Simulation summary

otherwise clean Si(001)-2×1, with its top layer of Ge, reaction Si2H5* → SiH2* + SiH3* (decomposition of an adsorbed fragment; the group's SiH3 moves to a surface Ge atom that is three or more bonds from its site, and its Si atom bonds to a surface Ge atom that is two bonds from its site) at the two atoms of one dimer (Ge-Si2H5 and Ge-H), 2.36 nm² cell by r2SCAN+rVV10 (remark: a state with two lone dangling bonds may have a lower, spin-polarized form) → newly formed Si-Ge bond length in the product (shorter of two) 2.38 Å, larger of the two new silicon–germanium bond lengths in the product structure 2.44 Å
thermal atomic layer deposition of iridium on the Ir(111) surface from Ir(EtCp)(chd) followed by O₂ and then H₂, doses: 10 Pa for 2 s then 100 Pa for 10 s then 100 Pa for 10 s, with 5 s purges, chd: 1,3-cyclohexadiene by a mean-field microkinetic model on rev-vdW-DF2 (worse than guessing on published processes) (remark: this model missed its lab check; the model has no sink for the precursor's carbon, so any that stays limits growth; no sign that the precursor is stable; rests on which adsorbates are assumed to crowd each other; the precursor may go on decomposing, so the real window may end far lower; the film may be impure; near this end, the outcome rests on a by-product's vapour pressure, which is very unsure; near this end, etching may be this functional's error) → top of the ALD temperature window over a 50 to 400 °C sweep 350 °C
fluorinated m-ZrO₂(1̄11), F areal density 18.0 × 10¹⁴ cm⁻², ligand transfer F* + SiCl2(CH3)2 → Cl* + SiFCl(CH3)2, which hands Cl to a top Zr atom (originally bonded to 5 F and 3 O), lateral cell area of 1.33 nm² by rev-vdW-DF2//r2SCAN+rVV10 (remark: r2SCAN+rVV10 missed its lab check on barriers; the product has a lower form; the starting site has a lower form; the surface is metastable, as it has a lower form) → effective barrier including desorption, defined as the largest rise from any state to a later state 1.22 eV
V2AlC MAX phase (P63/mmc) by TASK (remark: not checked against measurements) → total Fermi surface area, summed over both spins 26.5 Å⁻², Fermi velocity averaged over the Fermi surface 4.19 ×10⁵ m/s, Fermi-level DOS per atom 0.594 states/(eV atom)
amorphous indium gallium oxide with an atomic In:Ga ratio of 3:1, O atom (neighbours Ga at 1.84 Å (which has 3 O), Ga at 1.95 Å (4 O), In at 2.20 Å (6 O); 2.4 Å from the defect) at an O vacancy holding one H (charge +1; as H on metal; the missing O was bonded to 1 In and 2 Ga; nearest metals Ga at 1.8 Å, Ga at 2.2 Å, In at 2.3 Å, In at 3.2 Å and Ga at 3.2 Å) by LAK ΔSCF on r2SCAN geometries (remark: not checked against measurements; a learned potential made the glass; without the cell's charged background, about 0.2 eV higher per unit of positive charge) → oxygen 1s core-level binding energy minus its mean value in the film without defects 0.61 eV
a free-standing (011) film of 8 cation layers cut from monoclinic (P21/c) HfO2, bare by r2SCAN on r2SCAN+rVV10 geometries (remark: not checked against measurements) → surface energy σ (mean of both faces) 1.8 J m-2, energy difference E − Em (m: bulk monoclinic P21/c phase) 509.5 meV per cation, absolute electrostatic potential energy difference between the vacuum regions on either side of the slab 0.00 eV
OH-terminated SiO₂(101) (α-cristobalite, single silanols, 4.9 OH nm⁻²), etch step (*O)3Ti(OH) + HCl(g) → (*O)3TiCl + H2O(g) (HCl replacing OH; Ti in place of the reacting Si atom), periodic slab with a lateral area of 1.63 nm² by r2SCAN+rVV10 (remark: the saddle covers only a later part of the step; so low a frequency is only rough) → lower bound on the magnitude of the TS imaginary frequency 88 cm⁻¹
wurtzite AlN:Sc with 16.7% cation substitution and Sc columns running along the c axis, single-domain configuration, supercell of Al₄₀Sc₈N₄₈, σij = 0 for all components by GGA-PBEsol → piezoelectric strain constant d33 11.6 pm/V, piezoelectric strain constant d31 -4.4 pm/V, piezoelectric strain constant d15 -3.0 pm/V, effective d33,f of a film clamped by its substrate, along c 7.66 pm/V
clean Mo(110) single-crystal surface, ordered monolayer of the alcohol C18H38O (R-OH → RO* + ½ H2, R = octadecyl), areal density 4.09 nm⁻², 2-molecule supercell by r2SCAN+rVV10 on rev-vdW-DF2 geometries (remark: not checked against measurements) → SAM formation energy per molecule vs the unfunctionalized surface and gas-phase precursor (negative if exothermic) -3.26 eV, work function of the surface without the monolayer 4.77 eV
gaseous In(dmamp)3, dmamp: 1-dimethylamino-2-methyl-2-propoxo by PBE0-D3(BJ) → magnitude of the dipole moment 3.10 D, HOMO level -6.16 eV, calculated ΔE_HOMO-LUMO 5.86 eV, ZPE 1579.2 kJ/mol, standard-state entropy at 298 K 797 J/(mol K), harmonic ν̃ of the most intense IR band 2999 cm⁻¹
formation of WO(OH)Cl₂I from WO₂Cl₂ and HI via gas-phase addition by ωB97X-D3(BJ) → product H-I distance for the bond that was broken 3.14 Å, H–I Mayer bond order in the product (broken bond) 0.00, d(W–I) of the new bond in the product 2.66 Å, Mayer bond order between the newly bonded W and I atoms in the product 1.02, d(H–O) of the new bond in the product 0.96 Å, Mayer bond order between the newly bonded H and O atoms in the product 0.93
gas-phase reaction SnH3I → SnH3 + I by ωB97M(2)//PBE0-D3(BJ) → BDE at 298 K 273.3 kJ/mol